DFT results

| Compound | Space group | Case | Functional | Seebeck coefficient at 900 K (doping 1e+18 per cm³) [μV/K] | Seebeck coefficient at 900 K (doping 1e+19 per cm³) [μV/K] | Seebeck coefficient at 900 K (doping 1e+20 per cm³) [μV/K] | Seebeck coefficient at 900 K (doping 1e+21 per cm³) [μV/K] |
|---|---|---|---|---|---|---|---|
| γ-Si3N4 | Fd-3m | electrons | r2SCAN+SOC | -613 | -416 | -224 | -76 |
| C4H6N11NaO2 | C2/c | electrons | HSE06+SOC | -772 | -574 | -375 | -173 |